Task: estimate the r2SCAN result for interstitial Co (Co_i) diffusion in 4H-SiC (q=0, unpaired electrons: 1) (remark: this method missed its lab check).
Answer: migration barrier (within the (0 0 1) plane) 1.86 eV

Task: estimate the RPA+ on r²SCAN's orbitals result for interstitial S (S_i) diffusion in MgO (magnesium oxide) (q=0) (remark: this method missed its lab check).
Answer: migration barrier (in all three dimensions) 1.21 eV

Task: estimate the RPA+ on r²SCAN's orbitals result for O migration by the interstitial mechanism in BN (hexagonal, charge 0) (remark: this method missed its lab check).
Answer: migration barrier (within the (0 0 1) plane) 0.76 eV

Q: What does r²SCAN+rVV10 on a learned potential's paths give for migration of the Ag vacancy in monoclinic AgZnGaSe3 (silver zinc gallium selenide) (Cm, monoclinic) (ion charge: 1, path: the easiest)?
A: The migration barrier is 0.60 eV.

Q: What does RPA+ on r²SCAN's orbitals give for Y migration by the vacancy mechanism in ZrO2 (monoclinic, on Zr's site, paired with a vacancy of Zr, charge -5) (remark: The guest and the vacancy have formal charges of one sign, so they may repel, and be kept together only by the definition; this method missed its lab check)?
A: The migration barrier (along [0 0 1]) is 2.43 eV.

Task: estimate the HSE06 on a learned potential's paths result for migration of the H vacancy in orthorhombic LiBr·H2O (Cmcm, orthorhombic) (ion charge: 1, path: the easiest).
Answer: migration barrier 0.26 eV

Task: estimate the r2SCAN result for interstitial Zn (Zn_i) diffusion in hexagonal La2O3 (q=0) (remark: this method missed its lab check).
Answer: migration barrier (within the (0 0 1) plane) 0.92 eV

Q: What does r²SCAN+U on a learned potential's paths give for O migration by the vacancy mechanism in Ba4Mn3O10 (Cmce) (charge: -2, path: the easiest)?
A: The migration barrier is 0.59 eV.

Task: estimate the HSE06 result for Sn migration by the interstitial mechanism in Al2O3 (R-3c) (corundum, charge +4) (remark: 1 of the search's elastic bands or relaxations gave no result, which could hide a lower path; In r2SCAN a form with the displaced host atom further from the guest, or the host further rearranged, lies up to 0.4 eV below the lowest compact form).
Answer: migration barrier (in all three dimensions) 3.80 eV

Q: What does RPA+ on HSE06's orbitals give for interstitial S (S_i) diffusion in AlAs (aluminum arsenide) (q=0)?
A: The migration barrier (in all three dimensions) is 0.89 eV.

Task: estimate the HSE06 result for interstitial B (B_i) diffusion in zinc-blende ZnS (q=-1) (remark: this method missed its lab check).
Answer: migration barrier (in all three dimensions) 0.68 eV

Task: estimate the r2SCAN result for interstitial Cu (Cu_i) diffusion in bixbyite Sc2O3 (Ia-3, cubic) (q=+2, unpaired electrons: 1).
Answer: migration barrier (in all three dimensions) 0.68 eV

Q: What does RPA+ on HSE06's orbitals give for interstitial Ar (Ar_i) diffusion in Si (q=0)?
A: The migration barrier (in all three dimensions) is 1.27 eV.

Q: What does RPA+ on r²SCAN's orbitals give for Hf migration by the interstitial mechanism in AlN (wurtzite, charge +2) (remark: this method missed its lab check)?
A: The migration barrier (within the (0 0 1) plane) is 2.28 eV.

Task: estimate the r2SCAN result for V_Ta-mediated Ag_Ta diffusion in rock-salt TaC (Fm-3m, cubic) (remark: The lowest form has the vacancy as far from the guest as the definition allows, so they may repel, and be kept together only by the definition).
Answer: migration barrier (in all three dimensions) 4.59 eV and top of the highest hop in which the guest moves 0.68 eV

Q: What does HSE06 give for interstitial Cr (Cr_i) diffusion in β-Si3N4 (P63/m, hexagonal) (q=+1, unpaired electrons: 5)?
A: The migration barrier (along [0 0 1]) is 0.11 eV.

Q: What does r²SCAN+U on a learned potential's paths give for migration of the La vacancy in monoclinic LaMoO4 (lanthanum molybdenum oxide) (C2/c, monoclinic) (ion charge: 3, path: the easiest)?
A: The migration barrier is 2.05 eV.

Q: What does r2SCAN give for interstitial Hf (Hf_i) diffusion in diamond-cubic C (Fd-3m, cubic) (q=+1, unpaired electrons: 1) (remark: In r2SCAN a form with the displaced host atom further from the guest, or the host further rearranged, lies up to 1.2 eV below the lowest compact form)?
A: The migration barrier (in all three dimensions) is 2.49 eV.

Q: What does r²SCAN on a learned potential's paths give for S migration by the interstitial mechanism in Sc6SbS4 (Cmcm) (path: the easiest)?
A: The migration barrier is 1.38 eV.

Q: What does HSE06 give for Ga migration by the interstitial mechanism in SiO2 (P3221) (α-quartz, charge +3)?
A: The migration barrier (along [0 0 1]) is 0.13 eV.

Task: estimate the HSE06 on a learned potential's paths result for interstitial Ag (Ag_i) diffusion in wurtz-stannite Ag2CdGeS4 (ion charge: 1, path: the easiest).
Answer: migration barrier 0.22 eV

Task: estimate the HSE06 result for interstitial Mo (Mo_i) diffusion in ZnSe (zinc selenide) (q=+3, unpaired electrons: 3).
Answer: migration barrier (in all three dimensions) 1.56 eV

Task: estimate the r2SCAN result for Pt migration by the interstitial mechanism in HfZrO4 (Pc) (ordered ferroelectric, charge +2).
Answer: migration barrier (along [1 0 0]) 2.21 eV, upper bound on the migration barrier (within the (0 1 0) plane) 2.46 eV and upper bound on the migration barrier (in all three dimensions) 3.63 eV

Q: What does r2SCAN give for interstitial La (La_i) diffusion in rutile SnO2 (P42/mnm, tetragonal) (q=+3) (remark: The lowest form's or the saddle's largest moves, in the smaller cell and then in HSE06, add up to over 0.8 Å, so HSE06's value is less sure)?
A: The migration barrier (in all three dimensions) is 2.13 eV.

Q: What does HSE06 on a learned potential's paths give for migration of the Sr vacancy in orthorhombic Sr2Al6O11 (strontium aluminum oxide) (Pnnm, orthorhombic) (ion charge: 2, path: the easiest)?
A: The migration barrier is 1.96 eV.

Task: estimate the RPA+ on HSE06's orbitals result for interstitial As (As_i) diffusion in bixbyite Y2O3 (q=-1) (remark: this method missed its lab check).
Answer: migration barrier (in all three dimensions) 1.18 eV

Q: What does r²SCAN on a learned potential's paths give for migration of the Sc vacancy in orthorhombic ScAlN2 (scandium aluminum nitride) (Pmc21, orthorhombic) (ion charge: 3, path: the easiest)?
A: The migration barrier is 1.82 eV.

Q: What does r2SCAN give for interstitial Be (Be_i) diffusion in bulk 2H-MoS2 (P63/mmc, hexagonal) (q=+2)?
A: The migration barrier (within the (0 0 1) plane) is 0.69 eV.

Q: What does r²SCAN on a learned potential's paths give for Cu migration by the interstitial mechanism in TmCu2Ge2 (I4/mmm) (path: the easiest)?
A: The migration barrier is 0.29 eV.

Task: estimate the r2SCAN result for Ru migration by the interstitial mechanism in BAs (F-43m) (zinc-blende, charge 0, unpaired electrons: 2).
Answer: migration barrier (in all three dimensions) 2.10 eV

Q: What does r²SCAN on a learned potential's paths give for migration of the Si vacancy in tetragonal Nb4CrSi3 (niobium chromium silicide) (I4/mcm, tetragonal) (path: the easiest)?
A: The migration barrier is 1.39 eV.

Q: What does r²SCAN on a learned potential's paths give for migration of the Cu vacancy in rhombohedral Cu4SnP10 (copper tin phosphide) (R3m, rhombohedral) (ion charge: 1, path: the easiest)?
A: The migration barrier is 1.16 eV.